Simulation summary

| Crystal | Space group | Case | Method | Remark | Result |
|---|---|---|---|---|---|
| monoclinic HfO2 | P21/c | interstitial Ag | DD-RSH-CAM | - | dNN(Ag–O) at q = +3 1.94 angstrom; dNN(Ag–O) at q = +2 2.05 angstrom; dNN(Ag–O) at q = +1 2.13 angstrom; dNN(Ag–O) at q = -1 2.12 angstrom |
| tetragonal P4mm KNbO3(001) ferroelectric capacitor with Pd(001) electrodes under short-circuit boundary conditions | - | 17 cation planes thick, ending in NbO2, fcc Pd strained to fit the film, abrupt single-domain model, planes counted from the interface that the polarization points away from | r2SCAN+rVV10 | not checked against measurements | polar cation–anion offset (out of plane, cation plane no. 1) 0.06 angstrom; polar cation–anion offset (out of plane, cation plane no. 2) 0.09 angstrom; polar cation–anion offset (out of plane, cation plane no. 3) 0.13 angstrom; polar cation–anion offset (out of plane, cation plane no. 4) 0.09 angstrom; polar cation–anion offset (out of plane, cation plane no. 5) 0.13 angstrom; polar cation–anion offset (out of plane, cation plane no. 6) 0.08 angstrom |
| gaseous CoCl(CO) | - | name: carbonylchlorocobalt | B2GP-PLYP-D3(BJ)//ωB97X-D3(BJ) | not checked against measurements | vertical IP 9.76 eV; adiabatic IE 9.27 eV; adiabatic electron affinity 1.21 eV; vertical detachment energy (VDE) of the anion 1.36 eV |
| decomposition of adsorbed Ta(NH3)I to adsorbed Ta(NH2)I and adsorbed H on the nitrogen-terminated (10-11) face of ε-TaN | - | - | optB88-vdW//rev-vdW-DF2 | this method puts whole depositions too far uphill | ΔE of reaction with adsorbates at infinite separation -1.47 eV |